First-principles data

| Formula | Space group | Case | Functional | Remark | Formation energy [eV] |
|---|---|---|---|---|---|
| SnHgBaS4 | Ama2 | neutral mercury self-interstitial, 28-atom supercell, referenced to the pure elements | r2SCAN+D3(BJ)-ATM | doubtful: the cells may differ in a second way, such as a distortion that only some of them made, so their differences needn't come from the stated change | 0.49 |
| SnPdS | P2_13 | neutral sulfur antisite on the palladium site, 24-atom supercell, referenced to the pure elements | SOGGA | - | 1.25 |